Computed values

Calculations on a surface Ru atom (bonded to 9 Ru, and to C of the adsorbate; level with the adsorbate-free surface's top heavy atom; one of 3 alike) beside the adsorbed product of the step GaMe3 → GaMe2* + Me* on pristine ruthenium (0001) substrate (coverage 0.99 per nm²) with r2SCAN+rVV10 (remark: the product may have lower forms) yield a min. Ru-Ru bond distance of 2.59 Å, a longest Ru-Ru bond distance of 2.73 Å and a surface–adsorbate Ru–C bond length of 2.28 Å.